First-principles data

Formula	Space group	Method	Remark	Result
Ca2AgCuF8	P-1	r2SCAN+U	-	magnetic moment 0.00 Bohr magnetons per atom
Ni8Si2Sb	No. 12	r²SCAN	-	spectral reflectance R(λ) at 450 nm 47 %; spectral reflectance R(λ) at 550 nm 52 %; spectral reflectance R(λ) at 633 nm 54 %; spectral reflectance R(λ) at 650 nm 54 %
Sr2Bi2O5	No. 46	HSE06	-	calculated minimum direct band gap 2.82 eV; calculated Eg (with SOC) 2.14 eV; calculated lowest direct bandgap including spin-orbit interaction 2.15 eV
ZrNb2B4	No. 71	r²SCAN	-	mean Zr Bader volume 11.2 Å³; mean Nb Bader volume 13.3 Å³; mean B Bader volume 9.7 Å³
Ti6MnGe2	P-62m	r²SCAN	-	magnitude of the Ge quadrupole coupling constant 31.0 MHz; highest nuclear quadrupole resonance frequency of germanium 5.16 MHz
CaBe2Ge2-type NdIr2Si2	-	r²SCAN	-	N(EF) with SOC 0.45 per eV per atom
Sc3MgAu2	No. 26	r²SCAN	-	average net Bader charge per Sc atom 1.49 e; average net Bader charge per Mg atom 1.42 e; average net Bader charge per Au atom -2.95 e
Mg4Au5Ge	No. 123	r²SCAN	-	unscreened Drude plasma energy 6.69 eV; minimum unscreened plasma energy over polarizations 5.90 eV; lowest-energy plasmon 8.92 eV; quasi-static Q_LSPR (−ε1/ε2) at 633 nm 1.3; solar absorptance at zero transmittance 19 %; visible light transmittance of a 10 nm film 19 %
Li3Cr2PaSe6	No. 12	r²SCAN	-	local magnetic moment on Cr 3.47 μ_B; local magnetic moment on Pa 0.68 μ_B
Ca2CuAlO5	Ima2	r²SCAN	-	calculated energy band gap 0.00 eV
C4H14N2O11S2U	C2/c	r2SCAN+rVV10	-	3p orbital population per S atom (occupied states) 1.2; VBM-referenced center of mass of the occupied S 3p partial DOS -5.86 eV
ScVRh2Sb2	Pmn21	HSE06	-	calculated energy band gap 0.85 eV
sodalite-type Sr4Al6O12S	-	r²SCAN	-	shear modulus μ 32.7 GPa; elastic modulus 87.3 GPa; Poisson ratio (ν) 0.34; volumetric mass density 3.07 g/cm^3; bulk modulus under hydrostatic loading 89.0 GPa; AU 0.22
RbHgF2	Pm	r²SCAN	-	average net Bader charge per Rb atom 0.90 e; average net Bader charge per Hg atom 0.65 e; average net Bader charge per F atom -0.78 e
Sc5ZrNi6	Cmmm	r²SCAN	metallic, and in good metals electrons carry most of the heat	Pugh's ductility index (B/G) 2.45; longitudinal sound velocity vL 5.62 km/s; vt 2.89 km/s; Debye sound velocity vD 3.24 km/s; characteristic Debye temperature Θ 385 K; lower limit of lattice thermal conductivity 1.0 W m-1 K-1
Ta4Cr9	R-3m	r²SCAN	-	atomic volume 13.7 A^3/atom
Cu2Mn3V(PO4)6	No. 1	r2SCAN+U	-	magnetic moment 0.00 Bohr magnetons per atom
MgMn4Pd5	No. 47	r²SCAN	-	nearest-neighbour Mn–Pd distance 2.70 Å; nearest-neighbour Mg–Pd distance 2.75 Å
SbCl4F	No. 82	r2SCAN+rVV10	-	ab-plane hole mass 28 m₀; hole effective mass along the c axis 31 m₀
HfAu6Zn6	P6/mmm	r²SCAN	-	N(EF) with SOC 0.19 per eV per atom
Ca2Rh4ZnSn3	P-4m2	r²SCAN	-	atomic volume 20.5 A^3/atom
Mg8PdAu2	C2/m	r²SCAN	-	ΔHf -0.43 eV atom⁻¹
C10H7N3O	No. 2	r2SCAN+rVV10	-	2p orbital population per N atom (occupied states) 3.7; VBM-referenced center of mass of the occupied N 2p partial DOS -4.98 eV
Y2PtSe	No. 63	r²SCAN	-	λ at the reflectance dip 630 nm; dip reflectivity R_dip 31 %
Sc4HfIr5	No. 123	r²SCAN	-	atomic volume 16.8 A^3/atom
Sc4CuC2	No. 63	r²SCAN	-	electronic DOS at the Fermi energy 0.48 per eV per atom
ScMg4Pt5	No. 123	r²SCAN	-	scandium 3d density of states at the Fermi energy per eV per scandium atom 0.35; platinum 5d density of states at the Fermi energy per eV per platinum atom 0.16
C16H15N3	No. 2	HSE06	-	calculated minimum direct band gap 3.03 eV; calculated Eg (with SOC) 3.03 eV
NdMnPO	No. 129	r²SCAN	-	ΔHf -2.15 eV atom⁻¹
NaTl3Ga2I6	No. 12	r2SCAN+rVV10	-	energy above the convex hull 74 meV atom⁻¹; crystal binding energy relative to isolated atoms 2.60 eV atom⁻¹; volumetric mass density 5.62 g/cm^3; ΔHf (incl. SOC) -0.634 eV atom⁻¹
NbWO5	C2/c	HSE06	-	largest sphere-integrated W moment magnitude 0.40 μ_B
TeSe3O	No. 1	HSE06	-	calculated energy band gap 2.03 eV